## CaPd4P2 in P42/mnm, (001) surface, 5.5 Å film
DFT (PBEsol) results
surface energy per unit area: 1.41 J/m^2